InAs (F-43m) with 6.25% of the In atoms replaced by Hg (1.1×10²¹ cm⁻³), periodically repeated neutral impurity, at the pure host's r2SCAN+rVV10 lattice constants, SOC not included
functional: r2SCAN
remark: the same calculation in HSE06 missed its lab check
upward shift of the absorption onset energy: 0.423 eV
optical (conductivity) effective mass of holes: 0.491 m0
bare free-carrier plasmon energy: 1.77 eV

InN (P63mc) with Se on 6.25% of the N sites (2.0×10²¹ cm⁻³), periodic array of neutral dopants, at the undoped r2SCAN lattice, no spin-orbit coupling
functional: HSE06 on r2SCAN geometries
remark: this method missed its lab check
Burstein–Moss shift ΔEBM (undoped host, rigid bands, same electron concentration): 2.386 eV
rigid-band conductivity effective mass of the pure host at the same free-electron density: 0.522 m0
unscreened intraband plasma energy ħω_p of the dopant-free host with the Fermi level rigidly shifted to the same electron density: 2.30 eV

InSb (F-43m) with C replacing 3.12% of the Sb atoms (4.5×10²⁰ cm⁻³), periodically repeated neutral impurity, at the pure host's r2SCAN+rVV10 lattice constants, SOC not included
functional: TASK on r2SCAN geometries
remark: the same calculation in HSE06 missed its lab check
upward shift of the absorption onset energy: 0.136 eV
optical (conductivity) effective mass of holes: 0.376 m0
bare free-carrier plasmon energy: 1.28 eV

hexagonal InN (P63mc) in which Ge substitutes for 1.39% of the In (dopant concentration 4.5×10²⁰ cm⁻³), periodically doped with neutral impurities, r2SCAN cell parameters from before doping, excluding SOC
functional: LAK on r2SCAN geometries
remark: the same calculation in HSE06 missed its lab check
Burstein–Moss shift ΔEBM (undoped host, rigid bands, same electron concentration): 1.280 eV
rigid-band conductivity effective mass of the pure host at the same free-electron density: 0.325 m0
unscreened intraband plasma energy ħω_p of the dopant-free host with the Fermi level rigidly shifted to the same electron density: 1.37 eV

ZnSe (F-43m) with Li on 3.12% of the Zn sites (6.9×10²⁰ cm⁻³), periodic array of neutral dopants, at the undoped r2SCAN lattice, no spin-orbit coupling
functional: HSE06 on r2SCAN geometries
remark: this method missed its lab check
band-filling shift of the absorption edge for as many holes in the rigid bands of the dopant-free host: 0.279 eV
rigid-band optical mass of the undoped host at the same hole density: 0.672 m0
rigid-band unscreened plasma energy of the pristine host at equal hole density: 1.19 eV